## rhombohedral MgHgO$_2$ (magnesium mercury oxide) (R$\bar{3}$m)
a search for surface states (r²SCAN) results
calculated band gap narrowing due to unoccupied surface states: 0.00 eV
calculated extension of filled surface states into the gap from the valence band edge: 0.00 eV
calculated energy range of the band gap covered by surface states: 0.00 eV